* SnV₃Ta₂ (P6₃/mmc, #194): r2SCAN bulk resistivity times mean free path along the axis where the product is largest 14.0 ×10⁻¹⁶ Ω m²
* InPt₄Ba₂Sb₃ (P4̄m2, #115): r2SCAN bulk resistivity times mean free path along the axis where the product is largest 31.8 ×10⁻¹⁶ Ω m²
* Ni₄Sc₃Ge₄ (Immm, #71): r2SCAN bulk resistivity times mean free path along the axis where the product is largest 62.7 ×10⁻¹⁶ Ω m²
* Zn₂AgMg₅ (I4/mcm, #140): r2SCAN bulk resistivity times mean free path along the axis where the product is largest 16.5 ×10⁻¹⁶ Ω m²
* Eu3MnAlS7 (P63): r2SCAN bulk resistivity times mean free path along the axis where the product is largest 141 ×10⁻¹⁶ Ω m², transport spin polarization Pt 100 %
* Ni₂Mg₃Si₃ (Cmcm, #63): r2SCAN bulk resistivity times mean free path along the axis where the product is largest 18.1 ×10⁻¹⁶ Ω m²
* ordered Sr₀.₅Ca₀.₅La (R3m, #160): r2SCAN bulk resistivity times mean free path along the axis where the product is largest 50.1 ×10⁻¹⁶ Ω m², transport spin polarization Pt 29 %
* In₂Rh₃S₂ (R3̄m, #166): r2SCAN bulk resistivity times mean free path along the axis where the product is largest 20.5 ×10⁻¹⁶ Ω m²
* Ti5RhIr4 (P4/mmm): r2SCAN bulk resistivity times mean free path along the axis where the product is largest 8.90 ×10⁻¹⁶ Ω m²
* SrCa2Ge6 (P6/mmm): r2SCAN bulk resistivity times mean free path along the axis where the product is largest 25.7 ×10⁻¹⁶ Ω m²
* Cu₃La₂Si (Fmmm, #69): r2SCAN bulk resistivity times mean free path along the axis where the product is largest 24.8 ×10⁻¹⁶ Ω m²
* Nb₅S₄ (I4/m, #87): r2SCAN bulk resistivity times mean free path along the axis where the product is largest 28.5 ×10⁻¹⁶ Ω m²
* Pt₂Mo (Cmcm, #63): r2SCAN bulk resistivity times mean free path along the axis where the product is largest 23.6 ×10⁻¹⁶ Ω m²
* AlNiPt₂ (Cmmm, #65): r2SCAN bulk resistivity times mean free path along the axis where the product is largest 11.6 ×10⁻¹⁶ Ω m², transport spin polarization Pt 16 %
* AuMg₅ (Cmmm, #65): r2SCAN bulk resistivity times mean free path along the axis where the product is largest 13.6 ×10⁻¹⁶ Ω m²
* CoMn₂V (P4/mmm, #123): r2SCAN bulk resistivity times mean free path along the axis where the product is largest 15.1 ×10⁻¹⁶ Ω m², transport spin polarization Pt -4 %
* PtCo₆Fe (C2/m, #12): r2SCAN bulk resistivity times mean free path along the axis where the product is largest 9.18 ×10⁻¹⁶ Ω m², transport spin polarization Pt 57 %
* NiAuZn (Cm): r2SCAN bulk resistivity times mean free path along the axis where the product is largest 21.3 ×10⁻¹⁶ Ω m²
* Ag3Ga (P-6m2): r2SCAN bulk resistivity times mean free path along the axis where the product is largest 11.8 ×10⁻¹⁶ Ω m²
* Sn₃Pt₄MgSr₂ (P4̄m2, #115): r2SCAN bulk resistivity times mean free path along the axis where the product is largest 23.7 ×10⁻¹⁶ Ω m²
* Al₇Ag₂La₂Ca (R3̄m, #166): r2SCAN bulk resistivity times mean free path along the axis where the product is largest 26.2 ×10⁻¹⁶ Ω m²
* MgAu2Zn2 (I4/mmm): r2SCAN bulk resistivity times mean free path along the axis where the product is largest 12.8 ×10⁻¹⁶ Ω m²
* Pt₃Ge₂ (Pnma, #62): r2SCAN bulk resistivity times mean free path along the axis where the product is largest 28.4 ×10⁻¹⁶ Ω m²
* HfFeIr4Zn2 (P4/mmm): r2SCAN bulk resistivity times mean free path along the axis where the product is largest 25.6 ×10⁻¹⁶ Ω m², transport spin polarization Pt 53 %
* CoMn₃Hf₄ (P2/m, #10): r2SCAN bulk resistivity times mean free path along the axis where the product is largest 33.2 ×10⁻¹⁶ Ω m²
* Y₂BC₂ (I4/mmm, #139): r2SCAN bulk resistivity times mean free path along the axis where the product is largest 23.6 ×10⁻¹⁶ Ω m²
* AuRh₂Ta (Pmmn, #59): r2SCAN bulk resistivity times mean free path along the axis where the product is largest 22.3 ×10⁻¹⁶ Ω m²
* GaRh₅Zr₂ (Pbam, #55): r2SCAN bulk resistivity times mean free path along the axis where the product is largest 25.6 ×10⁻¹⁶ Ω m²
* RhCaGe (P2₁/c, #14): r2SCAN bulk resistivity times mean free path along the axis where the product is largest 56.4 ×10⁻¹⁶ Ω m²
* Zn₈NiCo₂ (Immm, #71): r2SCAN bulk resistivity times mean free path along the axis where the product is largest 38.5 ×10⁻¹⁶ Ω m²
* CoTi₃C (Cmcm, #63): r2SCAN bulk resistivity times mean free path along the axis where the product is largest 42.0 ×10⁻¹⁶ Ω m²
* Au₄Mg₇Ba₃ (C2/m, #12): r2SCAN bulk resistivity times mean free path along the axis where the product is largest 29.9 ×10⁻¹⁶ Ω m²